Calculated properties

| Compound | Space group | Case | Theory | Result |
|---|---|---|---|---|
| Ge2Si3 | C2/c | (001) surface, 9.3 Å film, hydrogen-capped | DFT-HSE06 | calculated E_gap 2.01 eV |
| Ba6PdAg5 | Cmmm, no. 65 | - | DFT-PBEsol | lowest zone-center optical phonon frequency (negative if imaginary) 27.77 cm^-1 |
| In3Ga5N8 | Pm, no. 6 | neutral missing In atom (VIn) (site 2 of 3), 32 atoms per supercell | DFT-HSE06 | average outward breathing displacement of the defect's nearest neighbours 0.127 angstrom; greatest distance moved by any host atom 0.236 angstrom |
| AgAl7 | Fm-3m | Zn substituting for Al (next to 2 Ag and 10 Al), 1 in 28 | r²SCAN+D3(BJ) | density of states within about 0.4 eV of the Fermi energy 0.336 states/eV per atom |